Calculated properties

At the LAK on r²SCAN geometries level, a Zn atom (bonded to 4 O; 2.81 Å from the defect) at interstitial H (charge -1; as H on metal; nearest metals Zn at 1.5 Å, Zn at 2.0 Å, Zn at 2.7 Å, Zn at 2.8 Å and Zn at 3.0 Å) in amorphous Ga-Zn oxide (Ga:Zn = 1:5) (remark: such values missed their lab check; a learned potential made the glass; usually not the lowest form at this charge) shows a quadrupole coupling C_Q of ⁶⁷Zn of -7.5 MHz.
According to r2SCAN, a Zn atom (bonded to 4 O at 1.90 to 2.06 Å) in amorphous oxide of In and Zn in the atomic ratio 1:2 (melt-quench model no. 6, without defects) (remark: such values missed their lab check; a learned potential made the glass) has a quadrupole coupling C_Q of ⁶⁷Zn of 28.1 MHz and a field-gradient asymmetry η of 0.15.